Computed values

Within RPBE//rev-vdW-DF2, the decomposition of surface-bound CH3CCCCH2 to surface-bound CH3CCCCH and hydrogen adatom on Mo(110) is found to have an intrinsic activation energy of the surface step, from the adsorbed reactant of 0.56 eV.
the reaction AlH(hfac)* → AlH* + hfac* on Ru(0001) (hfac: hexafluoroacetylacetonate) was studied in rev-vdW-DF2 (remark: this method missed its lab check), where its intrinsic activation energy of the surface step, from the adsorbed reactant equals 1.24 eV.
the reaction CH2CHCHCH2O* → CH2CHCHCHO* + H* on Rh(211) was studied in RPBE//rev-vdW-DF2, where its intrinsic activation energy of the surface step, from the adsorbed reactant equals 0.37 eV.
H loss from cyclo[CH2CH2CH2CH2CH2CH2CHCH]* to the surface, giving cyclo[CH2CH2CH2CHCH2CH2CHCH]* + H*, on Ir(111) was studied in rev-vdW-DF2 (remark: this method missed its lab check), where its intrinsic activation energy of the surface step, from the adsorbed reactant equals 0.84 eV and its E_TS relative to the gas-phase reactant equals -0.82 eV.